DFT results

r²SCAN on r²SCAN+rVV10 geometries predicts that an N atom (bonded to 2 C and Mo, and to Si of the surface) of intact adsorbed Mo(NMe2)4 on amorphous Si₃N₄ slab terminated by NH₂ (4.3 nm⁻²) and NH (4.3 nm⁻²) (at a coverage of 0.86/nm²) (remark: one small patch, and a learned potential made the glass; the surface is metastable, as it has a lower form; partly dissociated, with a bond stretched by over 18%; a bond of the surface opens) has a ground-state q_Bader(N) of -1.50 e, a net Bader charge of the core-ionized nitrogen atom, core-hole charge included of -1.33 e and a Bader electrons gained by the adsorbate upon core-hole creation (overestimates the charge transfer) of 0.16.